bare W(110) versus amorphous SiO2 with 4.1 OH per nm², initial uptake of tricarbonyl(trimethylenemethane)ruthenium after the inhibitor 3-hexyne (100 Pa; a layer with a one-molecule gap in each cell wherever it stays), precursor at 10 Pa
functional: transition-state theory on rev-vdW-DF2//r2SCAN+rVV10 (no better than guessing on published processes)
remark: this method missed its lab check on sticking probabilities; first steps on ideal surfaces, not a film's selectivity; one patch of a glass that a learned potential made; the limits are for a further step that takes 1 s or no time; the reference surface relaxed to a lower form; the slab has a lower form; this approach missed its lab check on selectivity; uptake on W(110) is rough
lower limit of log10 r_uptake(W(110)) − log10 r_uptake(SiO2) at 250 °C: 2.5
lower limit of log10 r_uptake(W(110)) − log10 r_uptake(SiO2) at 350 °C: 1.9
upper limit of log10 of the uptake rate on W(110) over that on SiO2 at 250 °C: 4.9
upper limit of log10 of the uptake rate on W(110) over that on SiO2 at 350 °C: 5.9